First-principles data

[hybrid DFT (HSE06)] NbMg₂Li₃O₆ [C2/m]: computed band gap = 5.25 eV
[hybrid DFT (HSE06)] CdCs₂Se₂ [Ibam]: computed band gap = 2.95 eV